First-principles data

Within DFT-HSE06, a missing N atom in beta-Si3N4 (space group P6_3/m, No. 176) (charge 0, spin 1/2, on the N site with 3 Si at a mean 1.73 Å, about Cs symmetry, nucleus: N with 3 Si at 1.73 to 1.74 Å, 1.74 Å from the atom with the most spin, mean of 2 alike) is found to have a ¹⁴N isotropic hyperfine coupling constant of 17.8 MHz, a ¹⁴N dipolar HFCC A_dip (A∥ = A_iso + 2A_dip) of 2.27 MHz, a CQ(¹⁴N) of -2.28 MHz, a quadrupole asymmetry parameter of 0.13, a net spin within the atom's Voronoi cell of 0.046 electrons and an atomic s spin population ρs (PAW sphere) of 0.006 electrons. Co on Ga's site in wurtzite GaN (space group P63mc) (charge -1, spin 3/2, about C3v symmetry, nucleus: N with 4 Ga at 1.93 to 1.96 Å, 4.92 Å from the atom with the most spin, mean of 6 alike) was studied in DD-PBE0 on HSE06 geometries, where its ¹⁴N isotropic hyperfine coupling constant equals 0.60 MHz, its ¹⁴N dipolar HFCC A_dip (A∥ = A_iso + 2A_dip) equals 0.11 MHz, its CQ(¹⁴N) equals -0.20 MHz and its net spin within the atom's Voronoi cell equals 0.004 electrons.